Calculated properties

Q: What does RPBE give for interstitial N at the Σ3 (111)[1-10] symmetric tilt grain boundary in CsCl-type RhAl (one solute atom per 0.61 nm²) (remark: not checked against measurements)?
A: The E<sub>seg</sub> at the most stable site, relative to a bulk RhAl interstitial site (negative = bound) is -1.06 eV.

Q: What does DD-RSH-CAM give for an Au<sub>Si</sub> center in 4H-SiC (Wyckoff 2b site, 4-fold coordinated by C, mean neighbour distance 1.89 Å) (remark: spin-orbit coupling matters here, and is left out; less sure for a partly filled d or f shell)?
A: The E(+/0) - E<sub>VBM</sub> is 0.63 eV, the E<sub>CBM</sub> - E(+/0) is 2.70 eV, the E(0/-) - E<sub>VBM</sub> is 1.71 eV, the E<sub>CBM</sub> - E(0/-) is 1.63 eV, the E(-/2-) - E<sub>VBM</sub> is 2.34 eV and the E<sub>CBM</sub> - E(-/2-) is 1.00 eV.